[derived from the RPA on formation and cohesion (on PBEsol's orbitals)] Ca2CoNiSi6 (Amm2, No. 38): formation energy per Ca atom by the RPA = -1.99 eV